DFT results

GGA-PBEsol run on Fe3Co5Pt [Imm2] finished: net spin moment = 1.77 Bohr magnetons per atom